First-principles data

bare Cu(100), N atom (bonded to 5 Cu of the surface) of adsorbed atomic N, coverage 0.99 per nm² / RPBE ΔSCF on r2SCAN+rVV10 geometries (remark: not checked against measurements) / work-function-corrected N 1s binding energy shift vs. N with 3 bonded H neighbours in NH₃ vapour (Φ of the adsorbate-free surface added) -4.68 eV
Si(100)-(2×1):Br with one Br on each dimer atom, etch step (*Si)2(*SiBr)SiBr + F(g) → (*Si)2SiBrF + *SiBr• (F• breaking the Si-Si dimer bond), 1.18 nm² cell / r2SCAN+rVV10 (remark: its electronic state is in doubt; other bonds change too; the etchant has already bound at the start; the path was followed in a higher electronic state; the saddle may be that of another motion) / ΔE_ZPE for the forward barrier, taken from the beginning of the path -0.04 eV